Simulation summary

## La2O7Zr2 (space group Fd-3m)
HSE results
high-frequency dielectric constant: 4.18
refr. index: 2.04
optical birefringence: 0.000
sub-gap reflectivity R: 0.118
electronic part of the polarisability (α_el): 19.4 Å³ per formula unit

## Ga2STe3Zn (space group P1)
r²SCAN and r²SCAN+rVV10 results
high-frequency dielectric constant: 8.31
ionic contribution to the dielectric constant: 2.88
refr. index: 2.88
optical birefringence: 0.144
sub-gap reflectivity R: 0.235
electronic part of the polarisability (α_el): 32.8 Å³ per formula unit

## Al2MgO16Si6 (space group P1)
HSE results
high-frequency dielectric constant: 2.24
refr. index: 1.50
optical birefringence: 0.011
sub-gap reflectivity R: 0.040
electronic part of the polarisability (α_el): 24.0 Å³ per formula unit

## P2SnZn (space group P-4m2)
HSE results
high-frequency dielectric constant: 9.78
refr. index: 3.13
optical birefringence: 0.012
sub-gap reflectivity R: 0.266
electronic part of the polarisability (α_el): 16.1 Å³ per formula unit
measured: P2SnZn (sphalerite, F-43m): electronic permittivity 8.3

## In3O4P (space group P6_3)
r²SCAN results
high-frequency dielectric constant: 6.75
ionic contribution to the dielectric constant: 12.8
refr. index: 2.60
optical birefringence: 0.485
sub-gap reflectivity R: 0.197
electronic part of the polarisability (α_el): 22.8 Å³ per formula unit

## O5Ta2 (space group Cm)
HSE results
high-frequency dielectric constant: 4.48
refr. index: 2.12
optical birefringence: 0.178
sub-gap reflectivity R: 0.128
electronic part of the polarisability (α_el): 11.5 Å³ per formula unit
measured: O5Ta2 (phase not stated): electronic permittivity 4.84 (refractive index squared), refractive index 2.24 (single crystal, at 514.5 nm)

## AcBr3 (space group P6_3/m)
r²SCAN and r²SCAN+rVV10 results
high-frequency dielectric constant: 3.76
ionic contribution to the dielectric constant: 4.35
refr. index: 1.94
optical birefringence: 0.068
sub-gap reflectivity R: 0.102
electronic part of the polarisability (α_el): 15.2 Å³ per formula unit

## Ca(HSeO3)2·H2O (space group P-1)
r²SCAN results
high-frequency dielectric constant: 2.84
ionic contribution to the dielectric constant: 3.37
refr. index: 1.68
optical birefringence: 0.074
sub-gap reflectivity R: 0.065
electronic part of the polarisability (α_el): 14.9 Å³ per formula unit

## RbHoO2 (space group R-3m)
HSE results
high-frequency dielectric constant: 3.33
refr. index: 1.82
optical birefringence: 0.085
sub-gap reflectivity R: 0.085
electronic part of the polarisability (α_el): 7.02 Å³ per formula unit

## O7Y2Zr2 (space group Fd-3m)
r²SCAN results
high-frequency dielectric constant: 4.37
ionic contribution to the dielectric constant: 35.9
refr. index: 2.09
optical birefringence: 0.000
sub-gap reflectivity R: 0.124
electronic part of the polarisability (α_el): 18.2 Å³ per formula unit

## dolerophanite (Cu2O5S)
HSE results
high-frequency dielectric constant: 3.21
refr. index: 1.79
optical birefringence: 0.130
sub-gap reflectivity R: 0.080
electronic part of the polarisability (α_el): 9.65 Å³ per formula unit
measured: refractive index 1.82 (dolerophanite, at 589 nm, middle principal value)

## Ba5Sb2O10 (space group Cmc21)
HSE results
high-frequency dielectric constant: 3.60
refr. index: 1.90
optical birefringence: 0.079
sub-gap reflectivity R: 0.096
electronic part of the polarisability (α_el): 32.3 Å³ per formula unit

## AsBaBiO5 (space group P-1)
r²SCAN results
high-frequency dielectric constant: 3.57
ionic contribution to the dielectric constant: 9.07
refr. index: 1.89
optical birefringence: 0.146
sub-gap reflectivity R: 0.095
electronic part of the polarisability (α_el): 15.2 Å³ per formula unit

## Rb2Te2 (space group Pbam)
r²SCAN and r²SCAN+rVV10 results
high-frequency dielectric constant: 5.56
ionic contribution to the dielectric constant: 3.66
refr. index: 2.36
optical birefringence: 0.724
sub-gap reflectivity R: 0.164
electronic part of the polarisability (α_el): 22.2 Å³ per formula unit

## BaMo2O16P4 (space group P2_1/c)
HSE results
high-frequency dielectric constant: 2.99
refr. index: 1.73
optical birefringence: 0.059
sub-gap reflectivity R: 0.072
electronic part of the polarisability (α_el): 29.3 Å³ per formula unit

## CN2O2Sm2 (space group P-3m1)
r²SCAN results
high-frequency dielectric constant: 3.90
ionic contribution to the dielectric constant: 7.12
refr. index: 1.97
optical birefringence: 0.282
sub-gap reflectivity R: 0.107
electronic part of the polarisability (α_el): 12.3 Å³ per formula unit